Calculations on an In atom (bonded to 6 O; 2.67 Å from the defect) at interstitial H (charge -1; as H on metal; nearest metals Zn at 1.8 Å, In at 1.9 Å, Zn at 2.5 Å, In at 2.7 Å and Ga at 3.3 Å) in amorphous indium gallium zinc oxide with an atomic ratio of In:Ga:Zn = 3:1:2 with r2SCAN (remark: such values missed their lab check, which had only other elements; a learned potential made the glass; usually not the lowest form at this charge; includes a lasting rearrangement of the glass) yield a ¹¹⁵In NQCC (C_Q) of 300 MHz and an electric field gradient asymmetry parameter of 0.27.
Calculations on an In atom (bonded to 6 O; 3.26 Å from the defect) at interstitial H (charge -1; as H on metal; nearest metals In at 2.0 Å, In at 2.0 Å, In at 2.7 Å, In at 3.1 Å and In at 3.2 Å) in amorphous ternary oxide containing indium and zinc in a mole ratio of 5 to 1 with r2SCAN (remark: such values missed their lab check, which had only other elements; a learned potential made the glass; usually not the lowest form at this charge; includes a lasting rearrangement of the glass) yield a ¹¹⁵In NQCC (C_Q) of -177 MHz and an electric field gradient asymmetry parameter of 0.35.
With HSE06 on r2SCAN geometries, we obtain for an In atom (bonded to 5 O; 3.97 Å from the defect) at an O vacancy (charge 0; the missing O was bonded to 1 In, 1 Ga and 1 Zn; nearest metals Zn at 1.3 Å, Ga at 2.0 Å, In at 2.4 Å, Ga at 3.2 Å and Ga at 3.5 Å) in a-InGaZnO₄ model prepared by cooling at 270 K/ps (remark: such values missed their lab check, which had only other elements; a learned potential made the glass) a ¹¹⁵In NQCC (C_Q) of 319 MHz.
With r2SCAN with semicore states, we obtain for an In atom (bonded to 6 O at 2.11 to 2.40 Å) in amorphous indium gallium zinc oxide with an atomic ratio of In:Ga:Zn = 4:1:1 (quenched sample no. 3, free of defects) (remark: such values missed their lab check, which had only other elements; a learned potential made the glass) a ¹¹⁵In NQCC (C_Q) of 93 MHz.
With HSE06 on r2SCAN geometries, we obtain for an In atom (neighbours O at 2.19, 2.19, 2.20, 2.23 and 2.24 Å; H at 1.83 Å; nearest metal Ga at 2.95 Å; 1.83 Å from the defect) at an O vacancy holding one H (charge -1; as H on metal; the missing O was bonded to 3 In; nearest metals In at 1.4 Å, In at 2.1 Å, In at 2.3 Å, Zn at 2.9 Å and Zn at 3.3 Å) in amorphous indium gallium zinc oxide with an atomic ratio of In:Ga:Zn = 4:2:3 (remark: such values missed their lab check, which had only other elements; a learned potential made the glass; it may ionize in a larger cell; metals trap two of the electrons, and in HSE06 such forms are almost never as stable as charge +1) a ¹¹⁵In NQCC (C_Q) of -186 MHz and an electric field gradient asymmetry parameter of 0.74.
With HSE06 on r2SCAN geometries, we obtain for an In atom (neighbours O at 2.07, 2.10, 2.13, 2.18 and 2.29 Å; nearest metal In at 3.13 Å; 2.34 Å from the defect) at an O vacancy (charge +2; the missing O was bonded to 4 In; nearest metals In at 1.8 Å, In at 2.3 Å, In at 2.7 Å, In at 2.7 Å and In at 3.4 Å) in amorphous In-Zn oxide (In:Zn = 1:1) (remark: such values missed their lab check, which had only other elements; a learned potential made the glass; the structure isn't a minimum in HSE06; includes a lasting rearrangement of the glass) a ¹¹⁵In NQCC (C_Q) of -186 MHz and an electric field gradient asymmetry parameter of 0.54.
With HSE06 on r2SCAN geometries, we obtain for an In atom (bonded to 5 O; to 6 O without the defect; 2.42 Å from the defect) at an O vacancy (charge +2; the missing O was bonded to 2 In and 2 Zn; nearest metals Zn at 2.4 Å, In at 2.4 Å, In at 2.4 Å, Zn at 2.9 Å and Zn at 3.4 Å) in amorphous In-Ga-Zn oxide (In:Ga:Zn = 1:1:4) (remark: such values missed their lab check, which had only other elements; a learned potential made the glass) a ¹¹⁵In NQCC (C_Q) of 362 MHz.
Calculations on an In atom (bonded to 6 O; 3.61 Å from the defect) at interstitial H (charge -1; as H on metal; nearest metals Zn at 1.6 Å, Zn at 1.7 Å, In at 3.0 Å, Zn at 3.3 Å and In at 3.4 Å) in amorphous In-Zn oxide (In:Zn = 2:1) with r2SCAN (remark: such values missed their lab check, which had only other elements; a learned potential made the glass; usually not the lowest form at this charge) yield a ¹¹⁵In NQCC (C_Q) of -227 MHz and an electric field gradient asymmetry parameter of 0.55.
With HSE06 on r2SCAN geometries, we obtain for an In atom (bonded to 6 O; 3.94 Å from the defect) at an O vacancy holding one H (charge +1; as H on metal; the missing O was bonded to 2 Ga and 1 Zn; nearest metals Ga at 1.9 Å, Zn at 1.9 Å, Ga at 2.4 Å, Ga at 2.4 Å and Ga at 3.4 Å) in amorphous indium gallium zinc oxide with an atomic ratio of In:Ga:Zn = 2:1:1 (remark: such values missed their lab check, which had only other elements; a learned potential made the glass) a ¹¹⁵In NQCC (C_Q) of -191 MHz.
With HSE06 on r2SCAN geometries, we obtain for an In atom (bonded to 6 O; 3.21 Å from the defect) at interstitial H (charge +1; as a hydroxyl; nearest metals In at 2.7 Å, In at 2.8 Å, In at 2.8 Å, In at 3.0 Å and In at 3.0 Å) in amorphous ternary oxide containing indium and gallium in a mole ratio of 3 to 1 (remark: such values missed their lab check, which had only other elements; a learned potential made the glass; includes a lasting rearrangement of the glass) a ¹¹⁵In NQCC (C_Q) of 245 MHz.
With r2SCAN, we obtain for an In atom (with a share of the trapped electrons; neighbours O at 2.13, 2.18, 2.20 and 2.26 Å; nearest metal Ga at 2.65 Å; 4.54 Å from the defect) at interstitial H (charge -1; as a hydroxyl; nearest metals Ga at 2.4 Å, In at 2.4 Å, Ga at 2.6 Å, Ga at 2.7 Å and Ga at 3.3 Å) in amorphous indium gallium zinc oxide with an atomic ratio of In:Ga:Zn = 1:4:1 (remark: such values missed their lab check, which had only other elements; a learned potential made the glass; metals trap two of the electrons, and in HSE06 such forms are almost never as stable as charge +1; includes a lasting rearrangement of the glass; the sign means little, as η is near 1) a ¹¹⁵In NQCC (C_Q) of -251 MHz and an electric field gradient asymmetry parameter of 0.90.
With HSE06 on r2SCAN geometries, we obtain for an In atom (bonded to 6 O at 2.03 to 2.37 Å) in amorphous In-Ga-Zn oxide (In:Ga:Zn = 2:1:3) (defect-free, quenched sample 2) (remark: such values missed their lab check, which had only other elements; a learned potential made the glass) a ¹¹⁵In NQCC (C_Q) of -323 MHz.